Simulation summary

Formula; Symmetry; Case; Theory; Lattice constant a [Å]; Lattice constant b [Å]; Lattice constant c [Å]; Density [g/cm³]; Mean distance to the nearest neighbour [Å]; Shortest distance from H to its first shell of neighbours [Å]
H6InGaN2F6; Cm; -2% biaxial strain in the (001) plane; r²SCAN; 9.536; 5.579; 5.797; 3.582; 1.471; 1.020